Computed values

crystal & space group & method & result \\
\hline
calcium ruthenium arsenide (CaRuAs2) & P4/nmm, tetragonal & r2SCAN & principal EFG component Vzz at the Ca site -1.90 ×10²¹ V/m²; EFG asymmetry (Ca) 0.00; Ca quadrupolar coupling constant CQ (absolute value) 1.88 MHz; highest Ca NQR frequency 0.403 MHz; principal EFG component Vzz at the Ru site 4.91 ×10²¹ V/m²; EFG asymmetry (Ru) 0.00 \\
BaIn5 intermetallic & Cmmm, orthorhombic & r2SCAN & principal EFG component Vzz at the Ba site -2.12 ×10²¹ V/m²; EFG asymmetry (Ba) 0.70; Ba quadrupolar coupling constant CQ (absolute value) 12.1 MHz; highest Ba NQR frequency 6.53 MHz \\
nickel iron selenide (NiFe2Se4) & C2/m, monoclinic & r2SCAN & principal EFG component Vzz at the Ni site 1.00 ×10²¹ V/m²; EFG asymmetry (Ni) 0.57; Ni quadrupolar coupling constant CQ (absolute value) 3.93 MHz; highest Ni NQR frequency 2.07 MHz; principal EFG component Vzz at the Fe site -4.14 ×10²¹ V/m²; EFG asymmetry (Fe) 0.19 \\
Ba2NO3Pa & Immm, orthorhombic & r2SCAN & principal EFG component Vzz at the N site -2.83 ×10²¹ V/m²; EFG asymmetry (N) 0.28; N quadrupolar coupling constant CQ (absolute value) 1.40 MHz; highest N NQR frequency 1.15 MHz \\
CaPtAu intermetallic & Imma, orthorhombic & r2SCAN & principal EFG component Vzz at the Ca site 0.34 ×10²¹ V/m²; EFG asymmetry (Ca) 0.58; Ca quadrupolar coupling constant CQ (absolute value) 0.331 MHz; highest Ca NQR frequency 0.069 MHz \\
RbMnP2S7 & C2 & r²SCAN+rVV10 & principal EFG component Vzz at the Rb site 3.61 ×10²¹ V/m²; EFG asymmetry (Rb) 0.68; Rb quadrupolar coupling constant CQ (absolute value) 11.7 MHz; highest Rb NQR frequency 6.26 MHz; principal EFG component Vzz at the Mn site 2.33 ×10²¹ V/m²; EFG asymmetry (Mn) 0.08 \\
C6H4F3N & P2_12_12_1, orthorhombic & r²SCAN+rVV10 & principal EFG component Vzz at the N site -8.70 ×10²¹ V/m²; EFG asymmetry (N) 0.37; N quadrupolar coupling constant CQ (absolute value) 4.30 MHz; highest N NQR frequency 3.62 MHz \\
Ag2S2SeZr & C2/m, monoclinic & r2SCAN & principal EFG component Vzz at the Zr site -5.05 ×10²¹ V/m²; EFG asymmetry (Zr) 0.99; Zr quadrupolar coupling constant CQ (absolute value) 21.5 MHz; highest Zr NQR frequency 5.70 MHz; principal EFG component Vzz at the Se site 8.50 ×10²¹ V/m²; EFG asymmetry (Se) 0.78 \\
ZrIrZn2 & Pmmn & r2SCAN & principal EFG component Vzz at the Zr site 8.72 ×10²¹ V/m²; EFG asymmetry (Zr) 0.52; Zr quadrupolar coupling constant CQ (absolute value) 37.1 MHz; highest Zr NQR frequency 10.6 MHz; principal EFG component Vzz at the Zn site -3.88 ×10²¹ V/m²; EFG asymmetry (Zn) 0.81 \\
Rb2CeSb2O6 & C2/m & r²SCAN+rVV10 & principal EFG component Vzz at the Sb site -32.4 ×10²¹ V/m²; EFG asymmetry (Sb) 0.01; Sb quadrupolar coupling constant CQ (absolute value) 426 MHz; highest Sb NQR frequency 128 MHz \\
titanium gallium aluminum germanide (Ti4Ga2AlGe5) & I-4m2, tetragonal & r2SCAN & principal EFG component Vzz at the Ga site 8.44 ×10²¹ V/m²; EFG asymmetry (Ga) 0.46; Ga quadrupolar coupling constant CQ (absolute value) 34.9 MHz; highest Ga NQR frequency 18.0 MHz; principal EFG component Vzz at the Al site -1.45 ×10²¹ V/m²; EFG asymmetry (Al) 0.00 \\
K2Cd(SeCN)4·2H2O & C2/c, monoclinic & r²SCAN+rVV10 & principal EFG component Vzz at the K site 1.06 ×10²¹ V/m²; EFG asymmetry (K) 0.23; K quadrupolar coupling constant CQ (absolute value) 1.54 MHz; highest K NQR frequency 0.779 MHz; principal EFG component Vzz at the Cd site -4.06 ×10²¹ V/m²; EFG asymmetry (Cd) 0.57 \\
actinium copper oxide (Ac4CuO7) & C2/m, monoclinic & r²SCAN+U & principal EFG component Vzz at the Cu site 5.07 ×10²¹ V/m²; EFG asymmetry (Cu) 0.07; Cu quadrupolar coupling constant CQ (absolute value) 27.0 MHz; highest Cu NQR frequency 13.5 MHz \\
YCo2Zn10 intermetallic & Fmmm, orthorhombic & r2SCAN & principal EFG component Vzz at the Y site -5.83 ×10²¹ V/m²; EFG asymmetry (Y) 0.14; principal EFG component Vzz at the Co site 2.50 ×10²¹ V/m²; EFG asymmetry (Co) 0.14; Co quadrupolar coupling constant CQ (absolute value) 25.3 MHz; highest Co NQR frequency 5.42 MHz \\
strontium gold zinc germanide (Sr2AuZn4Ge3) & P-4m2, tetragonal & r2SCAN & principal EFG component Vzz at the Sr site -2.43 ×10²¹ V/m²; EFG asymmetry (Sr) 0.58; Sr quadrupolar coupling constant CQ (absolute value) 17.9 MHz; highest Sr NQR frequency 2.91 MHz \\
Na4BiSb3Te8 & R-3m & r²SCAN+rVV10 & principal EFG component Vzz at the Bi site 4.08 ×10²¹ V/m²; EFG asymmetry (Bi) 0.00; Bi quadrupolar coupling constant CQ (absolute value) 41.6 MHz; highest Bi NQR frequency 6.94 MHz; principal EFG component Vzz at the Sb site 1.56 ×10²¹ V/m²; EFG asymmetry (Sb) 0.26 \\